Calculated properties

[HSE06] cubic C (space group Fd3̄m, no. 227), beryllium–nitrogen complex (BeC–NC), charge +1, spin 1, about C3v symmetry, nucleus: Be with 1 N at 1.59 Å and 3 C at 1.71 Å, part of the defect, 1.71 Å from the atom with the most spin: p-orbital spin population in the atom's PAW sphere = 0.193 electrons
[HSE06] monoclinic HfO₂ (space group P2₁/c, no. 14), lutetium–sulfur complex (LuHf–SO), charge 0, spin 1/2, on the O site with 3 Hf at a mean 2.08 Å, about C1 symmetry, nucleus: O with 3 Hf at 2.12 to 2.24 Å and 1 Lu at 2.29 Å, 2.89 Å from the atom with the most spin (remark: this charge is never the stable one): p-orbital spin population in the atom's PAW sphere = 0.031 electrons
[HSE06] monoclinic ZrO₂, iridium-on-zirconium substitution (IrZr), charge +3, spin 2, about C1 symmetry, nucleus: O with 1 Ir at 1.98 Å and 3 Zr at 2.21 to 2.46 Å, 1.98 Å from the atom with the most spin: p-orbital spin population in the atom's PAW sphere = 0.104 electrons
[HSE06] tetragonal SrTiO3 (space group I4/mcm), Na on Sr's site next to Sc on Ti's site, charge -1, spin 1/2, about C1 symmetry, nucleus: O with 2 Ti at 1.92 to 2.01 Å and 2 Sr at 2.65 to 2.71 Å, 2.7 Å from the atom with the most spin (remark: this charge is never the stable one; some of the distortion may be the host's own): p-orbital spin population in the atom's PAW sphere = 0.034 electrons